Calculations on polar o-Hf₀.₅Zr₀.₅O₂ co-doped with cation-site V (6.25%) and anion-site N (3.12%) (no applied stress, one SQS realization with cell contents Hf₁₅Zr₁₅V₂O₆₂N₂) with PBEsol (remark: not checked against measurements) yield a lattice constant a of 5.255 Å, a lattice constant b of 5.016 Å and a lattice constant c of 5.047 Å.